Simulation summary

At the rev-vdW-DF2 level, Pt2InAs (Pmn21) shows an electronic density of states near the Fermi level (within about 0.2 eV) of 0.314 states/eV per atom.
At the GGA-PBEsol level, HfW2Ge3Si3 (I4mm) shows an electronic density of states near the Fermi level (within about 0.2 eV) of 0.239 states/eV per atom.
According to GGA-PBE, L12 LuAl3 (Pm-3m) has an electronic density of states near the Fermi level (within about 0.2 eV) of 0.355 states/eV per atom, a Hill-averaged shear modulus G_H of 61.41 GPa, a Young's modulus (Voigt–Reuss–Hill average) of 146.5 GPa, an elastic stiffness c11 of 157.9 GPa, an elastic stiffness c12 of 40.32 GPa and an elastic stiffness c44 of 63.22 GPa.
According to LAK, As4Cr4CsK (#12) (pressure: 3 GPa) has an electronic density of states near the Fermi level (within about 0.2 eV) of 0.314 states/eV per atom.
According to r²SCAN, Sc2SiZn (#123) (pressure: 1.5 GPa) has an electronic density of states near the Fermi level (within about 0.2 eV) of 0.593 states/eV per atom and a Fermi-surface average of v_F of 3.223 10⁵ m/s.
According to MS2, BaP2Rh2 (#139) has an electronic density of states near the Fermi level (within about 0.2 eV) of 0.530 states/eV per atom.
At the GGA-PBEsol level, Co2MnRuSn2 (#164) shows an electronic density of states near the Fermi level (within about 0.2 eV) of 0.465 states/eV per atom, a near-E_F spin polarization of 48.24 % and a largest local spin magnetic moment μ_spin of 3.341 μ_B.
According to LDA, Ge4Ni2PtRu (#6) ((010)-plane biaxial strain: +1.5%, cell clamped out of plane) has an electronic density of states near the Fermi level (within about 0.2 eV) of 0.347 states/eV per atom and a mean in-plane normal stress in the tension-positive convention of 5.846 GPa.